Simulation summary

formula	space group	functional	result
TmIrSn	P$\bar{6}$2m	DFT-r2SCAN	volume 20.4 Å³/atom
LaPtAs	P63/mmc	DFT-r2SCAN	states at the Fermi level 0.21 per eV per atom
Na3Er2BiTe6	C2/m	r2SCAN+rVV10	formation energy -1.24 eV/atom
Sr3CaU2N6	C2/m	DFT-r2SCAN	volume 16.4 Å³/atom
Ni$_{6}$IrZn$_{5}$	Immm	DFT-r2SCAN	states at the Fermi level 0.63 per eV per atom
ordered Ba$_{0.5}$Ca$_{0.5}$AuZn	P$\bar{3}$m1	DFT-r2SCAN	absorption of a small sphere in water (400 to 700 nm) 23 μm²/μm³; absorption of a small sphere in water (700 to 1350 nm) 6.4 μm²/μm³
YSc$_{3}$Zn$_{4}$	P4/mmm	DFT-r2SCAN	reflectance (450 nm) 47 %; reflectance (550 nm) 48 %; reflectance (633 nm) 51 %; reflectance (650 nm) 51 %
Ni$_{6}$Sn$_{2}$B	Fm$\bar{3}$m	DFT-r2SCAN	interband ε2 (0.5 eV) 13; interband ε2 (0.75 eV) 14; interband ε2 (1 eV) 20; interband ε2 (1.25 eV) 22; interband ε2 (1.5 eV) 22; interband ε2 (2 eV) 12